Calculated properties

Within RPBE//rev-vdW-DF2, the reaction Ni(tmeda)Cl2* → Ni(tmeda)Cl* + Cl* on Ni/Si-terminated NiSi(111) precovered with 2.6 Si per nm² (1.54 nm² cell, tmeda: tetramethylethylenediamine) (remark: an adsorbed state may be short-lived; the surface itself rearranges; may be bound too weakly, as this method favours another spin; further bonds break past the saddle) is found to have a reaction barrier measured from the adsorbed reactant of 0.36 eV. the reaction dmap* → CH3N(CH2)CH2CH(CH3)O* + H* on Al/Cu-terminated θ-CuAl2(101) (dmap: 1-dimethylamino-2-propoxide) was studied in r²SCAN+rVV10//rev-vdW-DF2 (remark: the same calculation in rev-vdW-DF2 missed its lab check), where its reaction barrier measured from the adsorbed reactant equals 1.48 eV. Within r²SCAN+rVV10//rev-vdW-DF2, CH₃CHCH₂(ads) → CH₃CHCH(ads) + H(ads) on Si-terminated Mo₅Si₃(110) (remark: the same calculation in rev-vdW-DF2 missed its lab check) is found to have a reaction barrier measured from the adsorbed reactant of 0.77 eV and an apparent activation barrier, referenced to the gas-phase reactant of -0.78 eV. Within optB88-vdW//rev-vdW-DF2, the reaction Ru(C6H6)(chd)* → Ru(chd)* + C6H6* on Al-terminated RuAl(100) precovered with 14.9 Al per nm² (1.61 nm² cell, chd: 1,3-cyclohexadiene) (remark: the same calculation in rev-vdW-DF2 missed its lab check on clean surfaces' barriers; the barrier may be too high, as the path starts above the reactants' lowest state; the layer is metastable; DFT didn't follow the whole path) is found to have a reaction barrier measured from the adsorbed reactant of 1.55 eV and an apparent activation barrier, referenced to the gas-phase reactant of 0.58 eV. Within r²SCAN+rVV10//rev-vdW-DF2, the reaction cyclo[CH(SiCl3)CHCHCHCH]* → (Cp)* + SiCl3* on Si-terminated ZrSi2(021) (axes c < a < b) (remark: the same calculation in rev-vdW-DF2 missed its lab check) is found to have a reaction barrier measured from the adsorbed reactant of 2.06 eV and an apparent activation barrier, referenced to the gas-phase reactant of 0.38 eV. the decomposition of chemisorbed or physisorbed HfH(NH₂)Cl to surface-bound Hf(NH₂)Cl and H on Hf/N-terminated HfN(100) was studied in rev-vdW-DF2 (remark: this method missed its lab check), where its reaction barrier measured from the adsorbed reactant equals 0.72 eV. Within r²SCAN+rVV10//rev-vdW-DF2, the reaction Si2H6* → 2 SiH3* on Mo(321) precovered with 10.8 F per nm² (1.11 nm² cell) (remark: the same calculation in rev-vdW-DF2 missed its lab check on clean surfaces' barriers; an adsorbate has partly split; an adsorbed state may be short-lived; it may split as it lands; the layer rearranges into a higher form than its reference, and a lower one may exist; the barrier may be too low, as DFT didn't follow the whole path) is found to have a reaction barrier measured from the adsorbed reactant of 0.82 eV. the reaction CHCCHCC* → CHCC* + CHC* on Al-terminated NiAl(100) was studied in r²SCAN+rVV10//rev-vdW-DF2 (remark: the same calculation in rev-vdW-DF2 missed its lab check; the barrier may be too low, as DFT didn't follow the whole path), where its reaction barrier measured from the adsorbed reactant equals 1.39 eV. Within optB88-vdW//rev-vdW-DF2, the reaction Rh(Me-amd)(CO)2* → Rh(CO)2* + Me-amd* on Rh(111) precovered with 1.9 Me-amd per nm² (1.57 nm² cell, Me-amd: N,N'-dimethylacetamidinate) (remark: the same calculation in rev-vdW-DF2 missed its lab check on clean surfaces' barriers; the saddle has no imaginary mode on a rigid slab; the saddle is mainly another motion than the bond's breaking) is found to have a reaction barrier measured from the adsorbed reactant of 0.05 eV and an apparent activation barrier, referenced to the gas-phase reactant of -3.38 eV. the CHNH* → CNH* + H* step on the (001) face of Al/Cu-terminated η2-CuAl, indexed with b < c < a was studied in r²SCAN+rVV10//rev-vdW-DF2 (remark: the same calculation in rev-vdW-DF2 missed its lab check), where its reaction barrier measured from the adsorbed reactant equals 1.71 eV. the reaction AlH3(N(CH3)3)* → AlH3* + N(CH3)3* on Al/Rh-terminated RhAl(110) precovered with 15.8 Al per nm² (1.01 nm² cell) was studied in r²SCAN+rVV10//rev-vdW-DF2 (remark: the same calculation in rev-vdW-DF2 missed its lab check on clean surfaces' barriers; the surface itself rearranges; an adsorbed state may be short-lived; the barrier may be too high, as the path starts above the reactants' lowest state), where its reaction barrier measured from the adsorbed reactant equals 0.83 eV. MoO₂Cl₂* dissociation into MoO₂Cl* and Cl* on Si-terminated Mo₃Si(110) with 17.7 preadsorbed Mo atoms per nm² (slab area 1.35 × 10⁻¹⁴ cm² per cell) was studied in r²SCAN+rVV10//rev-vdW-DF2 (remark: the same calculation in rev-vdW-DF2 missed its lab check on clean surfaces' barriers; an adsorbed state may be short-lived; it may split as it lands), where its reaction barrier measured from the adsorbed reactant equals 0.06 eV. the reaction Zr(MeCp)* → Zr(cyclo[C(CH3)CHCCHCH])* + H* on Al-terminated D023-ZrAl3(110) was studied in RPBE//rev-vdW-DF2, where its reaction barrier measured from the adsorbed reactant equals 1.92 eV. the reaction Ni(Me-amd)* → Ni* + Me-amd* on Al-terminated Ni2Al3(10-11) (Me-amd: N,N'-dimethylacetamidinate) was studied in RPBE//rev-vdW-DF2, where its reaction barrier measured from the adsorbed reactant equals 0.52 eV. Within RPBE//rev-vdW-DF2, the reaction AlH(hfac)* → Al(hfac)* + H* on Cu(111) (hfac: hexafluoroacetylacetonate) is found to have a reaction barrier measured from the adsorbed reactant of 0.03 eV. Within rev-vdW-DF2, the reaction H2* → 2 H* on Si-terminated C54-TiSi2(111) precovered with 17.6 H per nm² (1.36 nm² cell) (remark: this method missed its lab check on clean surfaces' barriers; the surface itself rearranges; the layer has a lower arrangement that the search missed; the barrier may be too high, as the path starts above the reactants' lowest state; the layer rearranges into a higher form than its reference, and a lower one may exist; the search may have missed a lower arrangement of the layer; may include a further rebuilding of the surface; DFT didn't follow the whole path) is found to have a reaction barrier measured from the adsorbed reactant of 0.56 eV and a reverse activation energy relative to the separately adsorbed products of 0.98 eV. Within RPBE//rev-vdW-DF2, Ta(CO)₂* → Ta(CO)* + CO* on the N-terminated ε-TaN(10-11) surface (remark: the top lies below the separated reactants or products) is found to have a reaction barrier measured from the adsorbed reactant of 0.55 eV. the reaction CNH2* → NH2* + C* on Sc/Si-terminated ScSi(010) (axes c < a < b) was studied in rev-vdW-DF2 (remark: this method missed its lab check), where its reaction barrier measured from the adsorbed reactant equals 0.88 eV. Within optB88-vdW//rev-vdW-DF2, WOF₄* → WF₄* + O* on the Si-terminated tetragonal WSi₂(112) surface with 3.2 N(CH₃)₂/nm² preadsorbed (slab area 1.24 × 10⁻¹⁴ cm² per cell) (remark: the same calculation in rev-vdW-DF2 missed its lab check on clean surfaces' barriers; the barrier may be too high, as the path starts above the reactants' lowest state; the surface itself rearranges; a lower path, on which other bonds change too, may exist; only an estimate, as no saddle converged; further bonds break past the saddle) is found to have a reaction barrier measured from the adsorbed reactant of 0.85 eV. the reaction Ru(C2H5)Cp(CO)2* → Ru(cyclo[CCHCHCHCH])(C2H5)(CO)2* + H* on Ru(10-15) precovered with 8.9 O per nm² (slab area 1.69 × 10⁻¹⁴ cm² per cell) was studied in RPBE//rev-vdW-DF2 (remark: the layer rearranges into a higher form than its reference, and a lower one may exist; the layer has a lower arrangement that the search missed; the search may have missed a lower arrangement of the layer), where its reaction barrier measured from the adsorbed reactant equals 0.93 eV. Within rev-vdW-DF2, SiH₃Cl* → SiH₃* + Cl* on Co/Si-terminated CoSi(100) with 1.9 Cp/nm² preadsorbed (slab area 1.56 × 10⁻¹⁴ cm² per cell) (remark: this method missed its lab check on clean surfaces' barriers; it may split as it lands; the barrier may be too high, as the path starts above the reactants' lowest state) is found to have a reaction barrier measured from the adsorbed reactant of 0.60 eV. HCOOH* → CHOH* + O* on Cp-precovered Ir(111) (1.9 Cp/nm²) (slab area 1.61 × 10⁻¹⁴ cm² per cell) was studied in rev-vdW-DF2 (remark: this method missed its lab check on clean surfaces' barriers; the layer has a lower arrangement that the search missed), where its reaction barrier measured from the adsorbed reactant equals 0.77 eV and its reverse activation energy relative to the separately adsorbed products equals 0.61 eV. the surface reaction cyclo[C(CH₃)(SiCl₂)CHCHCHCH]* → (MeCp)* + SiCl₂* over Si-terminated HfSi(210), axis setting b < c < a was studied in optB88-vdW//rev-vdW-DF2 (remark: the same calculation in rev-vdW-DF2 missed its lab check), where its reaction barrier measured from the adsorbed reactant equals 0.33 eV. the reaction CH3CH2CH2CH2* → CH3CH2CH2CH* + H* on Co/Si-terminated CoSi2(110) was studied in optB88-vdW//rev-vdW-DF2 (remark: the same calculation in rev-vdW-DF2 missed its lab check; the barrier may be too low, as DFT didn't follow the whole path), where its reaction barrier measured from the adsorbed reactant equals 0.73 eV.